Calculated properties

| Crystal | Case | Method | Remark | ΔH(298 K) relative to separated reactants [kJ mol⁻¹] |
|---|---|---|---|---|
| product complex of the gas-phase ligand exchange Ti(N(CH3)2)4 + AlCl3 → Ti(N(CH3)2)3Cl + Al(N(CH3)2)Cl2 | spin singlet | PBE0-D3(BJ)//ωB97X-D3(BJ) | not checked against measurements | -190.4 |
| gas-phase TiF<sub>4</sub> + AlI<sub>3</sub> ligand-exchange product complex before dissociation into TiF<sub>3</sub>I and AlFI<sub>2</sub> | spin singlet | PBE0-D3(BJ)//ωB97X-D3(BJ) | not checked against measurements | -88.1 |
| reactant-complex minimum on the gas-phase potential energy surface for Si(OCH<sub>3</sub>)<sub>3</sub>(CH<sub>2</sub>CH<sub>2</sub>CH<sub>3</sub>) + Si(OH)<sub>2</sub>(OSiH<sub>3</sub>)<sub>2</sub> → Si(OCH<sub>3</sub>)<sub>2</sub>(CH<sub>2</sub>CH<sub>2</sub>CH<sub>3</sub>)(OSi(OH)(OSiH<sub>3</sub>)<sub>2</sub>) + CH<sub>3</sub>OH | singlet; second reactant: a molecular model of a geminal silanol; surface modeled: silica | r²SCAN-D4//ωB97X-D3(BJ) | not checked against measurements | -50.4 |
| reactant complex of the gas-phase ligand exchange AlH(CH3)2 + AlH3 → AlH2(CH3) + AlH2(CH3) | spin singlet | ωB97M-V//ωB97X-D3(BJ) | not checked against measurements | -140.9 |